According to HSE06, a C dangling bond back-bonded to three Si atoms near the interface of SiO₂ on the polar (0001) and (000-1) faces of 4H-SiC (0.8 Å into the 4H-SiC from interface 2, the C face, (000-1), of 4H-SiC against SiO2, total charge 0, reaction: among the atoms of C• + HCl, a step that breaks Cl-H and forms Si-Cl and O-H) (remark: one path at one site in one model; a more direct path may be much lower; not checked against measurements) has a ΔETS vs. DB⁰ + HCl(g) of 1.97 eV.